Calculated properties

Crystal	Symmetry	System	Method	Result
hexagonal CaNi3In2	P6/mmm	-	r²SCAN	nearest neighbours (Ni–In) 2.58 Å; nearest neighbours (Ca–In) 3.16 Å
Ti2PtCuGa2	P-6m2	-	r²SCAN	volume 15.0 Å³/atom
orthorhombic RbCe2CuS4	Cmcm	-	r2SCAN+rVV10	electron density of states mass 1.1 m_e; effective density of conduction states at 300 K 3e+19 per cm³; distance to the next conduction band of its spin 0.00 eV; hole density of states mass 29 m_e; effective density of valence states at 300 K 3.9e+21 per cm³; distance to the next valence band of its spin 0.00 eV
Cs2VTeSe2	C2/m	-	r2SCAN+rVV10	net magnetic moment 0.00 μB/atom
hexagonal Ba2CuAgSb2	P-6m2	-	HSE06	calculated least direct gap 0.91 eV; calculated band gap with spin-orbit coupling 0.24 eV; calculated least direct gap with spin-orbit coupling 0.73 eV
Rb2Ba(CO3)2	R-3m	-	r²SCAN	energy above hull 25 meV/atom; cohesive energy 5.37 eV/atom; density 3.75 g/cm³
tetragonal Fe6CoAl	P4/mmm	-	r²SCAN	bulk modulus 174 GPa
Ti2CTe2	P-3m1	-	r2SCAN+rVV10	mean interband ε2 from 800 to 2500 nm 29
MgPt9Sn2	P4/mmm	-	r²SCAN	volume 15.9 Å³/atom
monoclinic FrGdMo2O8	P2/c	-	r2SCAN+U	field gradient Vzz (Fr) 16.2 ×10²¹ V/m²; field gradient's asymmetry (Fr) 0.44; field gradient Vzz (Gd) -13.5 ×10²¹ V/m²; field gradient's asymmetry (Gd) 0.06; quadrupole coupling size (Gd) 415 MHz; highest NQR line (Gd) 207 MHz
orthorhombic GdC6N9	Cmcm	-	r2SCAN shifted to the HSE06 gap	refractive index at 589 nm (along a) 2.24; refractive index at 589 nm (along b) 1.59; refractive index at 589 nm (along c) 1.63
orthorhombic Au2Ga	Cmc2_1	-	r²SCAN	states at the Fermi level per eV per atom of its element (Au 5d) 0.052; states at the Fermi level per eV per atom of its element (Ga 4s) 0.071; states at the Fermi level per eV per atom of its element (Ga 4p) 0.20
orthorhombic ordered Sr0.375Ca0.625	Cmmm	-	r²SCAN	formation energy 0.02 eV/atom
MnCl2·4H2O	P21/c	-	r2SCAN+U+rVV10	mean Bader charge (Mn) 1.57 e; mean Bader charge (O) -1.26 e; mean Bader charge (H) 0.63 e; mean Bader charge (Cl) -0.76 e
monoclinic Ca2Ru2Si2B	C2/m	-	r²SCAN	plasma frequency 3.13 eV; rms Fermi velocity 4.62 ×10⁵ m/s; resistivity times mean free path 23.9 ×10⁻¹⁶ Ω m²; lowest plasma frequency 2.31 eV; highest plasma frequency 3.54 eV; resistivity times mean free path along best axis 18.9 ×10⁻¹⁶ Ω m²
triclinic C15H16N2O4S	P-1	-	r2SCAN+rVV10	energy above hull 203 meV/atom; cohesive energy 4.90 eV/atom; density 1.47 g/cm³
(N2H6)(C2O2N8)	P-1	-	r2SCAN+rVV10	shear modulus 16.1 GPa; Young's modulus 39.4 GPa; Poisson ratio 0.23; density 1.97 g/cm³; hydrostatic bulk modulus 19.3 GPa; universal anisotropy index 4.0
tetragonal Y2Ir5InGa2	P4/mbm	193Ir Mössbauer spectroscopy	r²SCAN	mean isomer shift against Ir metal -0.47 mm/s
tetragonal ZrCr2Al5	I4/mmm	-	r²SCAN	net magnetic moment 0.00 μB/atom
tetragonal Cs3Ag2Br2Cl3	I4/mmm	-	r2SCAN+rVV10 shifted to the HSE06 gap	onset of direct absorption at 1 per μm 4.13 eV; calculated onset above band gap 1.02 eV; onset of direct absorption at 10 per μm 5.22 eV; direct absorption at 589 nm 0.00 per μm; efficiency of an ideal solar cell 0.5 μm thick by direct absorption 0.0 %
monoclinic CsCrAs2O7	P2_1/c	-	r2SCAN+U	net magnetic moment 0.00 μB/atom
monoclinic BaLuFe4O7	P2_1	-	r2SCAN+U	hole mass (along b) 17 m_e; hole mass (at 12° from a) 43 m_e
orthorhombic IrBe2	Cmcm	-	r²SCAN	unscreened plasma energy of free electrons 5.89 eV; least unscreened plasma energy over polarisations 4.57 eV; lowest plasmon 23.18 eV; sunlight absorbed by an opaque piece 46 %; daylight through a 10 nm film 28 %; width of hyperbolic range 0.29 eV
DyPdZn	P-62m	-	r²SCAN	colour CIELAB (L*) 77; colour CIELAB (a*) 6; colour CIELAB (b*) 4; colour CIELAB (C*) 7